Computed values

Task: estimate the SCAN0 result for B7NAs6 (R3).
Answer: theoretical band-gap energy 3.12 eV